Calculated properties

compound & space group & theory & remark & result \\
\hline
SbP3O9 & Cc & r²SCAN & signs depend on the cell's orientation & piezoelectric stress coefficient (e31) -0.08 C/m²; piezoelectric stress coefficient (e32) -0.04 C/m²; piezoelectric stress coefficient (e33) -0.46 C/m²; piezoelectric stress coefficient (e35) 0.11 C/m² \\
GaInZnTe4 & I-4 & r2SCAN+rVV10 and r2SCAN & signs depend on the cell's orientation & piezoelectric stress coefficient (e14) 0.11 C/m²; piezoelectric stress coefficient (e15) 0.04 C/m²; piezoelectric stress coefficient (e31) 0.01 C/m²; piezoelectric stress coefficient (e36) 0.09 C/m² \\
In2MgGeN4 & I-42m & r²SCAN & signs depend on the cell's orientation & piezoelectric stress coefficient (e14) -0.57 C/m²; piezoelectric stress coefficient (e36) -0.71 C/m² \\
MgSrBaP2 & Cmc2_1 & r2SCAN+rVV10 and r2SCAN & signs depend on the cell's orientation & piezoelectric stress coefficient (e15) 0.05 C/m²; piezoelectric stress coefficient (e24) 0.30 C/m²; piezoelectric stress coefficient (e31) -0.05 C/m²; piezoelectric stress coefficient (e32) 0.44 C/m²; piezoelectric stress coefficient (e33) -0.57 C/m² \\
AlHg2AgS4 & I-42m & r²SCAN & signs depend on the cell's orientation & piezoelectric stress coefficient (e14) -0.77 C/m²; piezoelectric stress coefficient (e36) -0.36 C/m² \\
Fe4YLa3O12 & Pm & r2SCAN+U and HSE06 & signs depend on the cell's orientation & piezoelectric stress coefficient (e31) 0.10 C/m²; piezoelectric stress coefficient (e32) -0.09 C/m²; piezoelectric stress coefficient (e33) -0.18 C/m²; piezoelectric stress coefficient (e35) -0.04 C/m² \\
Ba2NbO9P2F & P2_1 & r²SCAN & signs depend on the cell's orientation & piezoelectric stress coefficient (e14) 0.03 C/m²; piezoelectric stress coefficient (e16) 0.01 C/m²; piezoelectric stress coefficient (e21) 0.03 C/m²; piezoelectric stress coefficient (e22) -0.06 C/m²; piezoelectric stress coefficient (e23) 0.02 C/m²; piezoelectric stress coefficient (e25) -0.02 C/m² \\
AsTeS2 & P1 & r2SCAN+rVV10 and r2SCAN & signs depend on the cell's orientation & piezoelectric stress coefficient (e11) -0.27 C/m²; piezoelectric stress coefficient (e12) 0.00 C/m²; piezoelectric stress coefficient (e13) -0.14 C/m²; piezoelectric stress coefficient (e14) 0.02 C/m²; piezoelectric stress coefficient (e15) 0.02 C/m²; piezoelectric stress coefficient (e16) 0.03 C/m² \\
AlFeCoO4 & P4_122 & r2SCAN+U and HSE06 & signs depend on the cell's orientation & piezoelectric stress coefficient (e14) 0.02 C/m² \\
ZnS & P3m1 & r²SCAN & signs depend on the cell's orientation & piezoelectric stress coefficient (e15) -0.08 C/m²; piezoelectric stress coefficient (e22) -0.07 C/m²; piezoelectric stress coefficient (e31) -0.09 C/m²; piezoelectric stress coefficient (e33) 0.16 C/m² \\
o-P2O5 & - & r²SCAN & signs depend on the cell's orientation & piezoelectric stress coefficient (e15) -0.24 C/m²; piezoelectric stress coefficient (e24) -0.30 C/m²; piezoelectric stress coefficient (e31) -0.15 C/m²; piezoelectric stress coefficient (e32) -0.20 C/m²; piezoelectric stress coefficient (e33) -0.32 C/m² \\
In2ZnSe2S2 & P1 & r2SCAN+rVV10 and r2SCAN & signs depend on the cell's orientation & piezoelectric stress coefficient (e21) 0.00 C/m²; piezoelectric stress coefficient (e22) 0.01 C/m²; piezoelectric stress coefficient (e23) 0.00 C/m²; piezoelectric stress coefficient (e24) 0.06 C/m²; piezoelectric stress coefficient (e25) 0.22 C/m²; piezoelectric stress coefficient (e26) -0.01 C/m² \\
Hf3O3N2 & Cm & r²SCAN & signs depend on the cell's orientation & piezoelectric stress coefficient (e31) 0.10 C/m²; piezoelectric stress coefficient (e32) 0.18 C/m²; piezoelectric stress coefficient (e33) 0.53 C/m²; piezoelectric stress coefficient (e35) 0.23 C/m² \\
CdCu2GeSe3S & Cm & r²SCAN & signs depend on the cell's orientation & piezoelectric stress coefficient (e11) -0.01 C/m²; piezoelectric stress coefficient (e12) 0.02 C/m²; piezoelectric stress coefficient (e13) 0.02 C/m²; piezoelectric stress coefficient (e15) -0.11 C/m²; piezoelectric stress coefficient (e24) 0.16 C/m²; piezoelectric stress coefficient (e26) 0.03 C/m² \\
Al2BaO4 & Ama2 & r²SCAN & signs depend on the cell's orientation & piezoelectric stress coefficient (e15) -0.27 C/m²; piezoelectric stress coefficient (e24) -0.01 C/m²; piezoelectric stress coefficient (e31) 0.72 C/m²; piezoelectric stress coefficient (e32) 0.05 C/m²; piezoelectric stress coefficient (e33) -0.63 C/m² \\
Al2GaN3 & Cc & r²SCAN & signs depend on the cell's orientation & piezoelectric stress coefficient (e31) 0.26 C/m²; piezoelectric stress coefficient (e32) 0.26 C/m²; piezoelectric stress coefficient (e33) -0.53 C/m²; piezoelectric stress coefficient (e35) 0.00 C/m² \\
W4MgO12 & P1 & r2SCAN+U and HSE06 & signs depend on the cell's orientation & piezoelectric stress coefficient (e31) -0.49 C/m²; piezoelectric stress coefficient (e32) -0.73 C/m²; piezoelectric stress coefficient (e33) 1.04 C/m²; piezoelectric stress coefficient (e34) -0.22 C/m²; piezoelectric stress coefficient (e35) 0.13 C/m²; piezoelectric stress coefficient (e36) 0.03 C/m² \\
Be2ZnTe3 & Cc & r²SCAN & signs depend on the cell's orientation & piezoelectric stress coefficient (e31) 0.10 C/m²; piezoelectric stress coefficient (e32) 0.12 C/m²; piezoelectric stress coefficient (e33) -0.21 C/m²; piezoelectric stress coefficient (e35) 0.00 C/m² \\
Bi2GeO5 & Cm & r²SCAN & signs depend on the cell's orientation & piezoelectric stress coefficient (e31) 0.14 C/m²; piezoelectric stress coefficient (e32) 0.20 C/m²; piezoelectric stress coefficient (e33) -1.29 C/m²; piezoelectric stress coefficient (e35) 0.09 C/m² \\
SrBi4Si3O13 & P63 & r²SCAN & signs depend on the cell's orientation & piezoelectric stress coefficient (e14) 0.34 C/m²; piezoelectric stress coefficient (e15) 0.15 C/m²; piezoelectric stress coefficient (e31) 0.38 C/m²; piezoelectric stress coefficient (e33) 1.57 C/m² \\
ordered CuIn0.5Al0.5Te2 & I-42m & r2SCAN+rVV10 and r2SCAN & signs depend on the cell's orientation & piezoelectric stress coefficient (e14) -0.04 C/m²; piezoelectric stress coefficient (e36) 0.01 C/m² \\
Zn3BeS4 & R3m & r²SCAN & signs depend on the cell's orientation & piezoelectric stress coefficient (e15) 0.02 C/m²; piezoelectric stress coefficient (e22) 0.03 C/m²; piezoelectric stress coefficient (e31) 0.06 C/m²; piezoelectric stress coefficient (e33) -0.10 C/m² \\
BaCa3Si10O6N12 & P1 & r²SCAN & signs depend on the cell's orientation & piezoelectric stress coefficient (e11) 0.08 C/m²; piezoelectric stress coefficient (e12) 0.75 C/m²; piezoelectric stress coefficient (e13) 0.01 C/m²; piezoelectric stress coefficient (e14) -1.37 C/m²; piezoelectric stress coefficient (e15) -0.02 C/m²; piezoelectric stress coefficient (e16) -0.07 C/m² \\
Sc2BaF8 & C2 & r²SCAN & signs depend on the cell's orientation & piezoelectric stress coefficient (e14) -0.48 C/m²; piezoelectric stress coefficient (e16) 0.14 C/m²; piezoelectric stress coefficient (e21) 0.18 C/m²; piezoelectric stress coefficient (e22) 0.63 C/m²; piezoelectric stress coefficient (e23) 0.08 C/m²; piezoelectric stress coefficient (e25) -0.13 C/m² \\